DFT results

Formula  Space group  Functional  Rigidity modulus [GPa]  Tensile modulus [GPa]
MgAgSn  F-43m  PBE  20  53
Pt-Co-Ga compound Pt2CoGa  I4/mmm  r2SCAN  81.7  217
CdPO3F  R-3  r²SCAN+rVV10  23  56
RbKBe2O3  Pnma  r²SCAN+rVV10  20  54
Cs2HgRhF6  Fm-3m  r2SCAN  17  45
hexagonal Li2O2  P63/mmc  r²SCAN+rVV10  60  145
Ba3Sn2O5(OH)4  C2  r²SCAN+rVV10  26  68
zirconium cobalt germanide Zr2CoGe2  C2/m  r2SCAN  85  213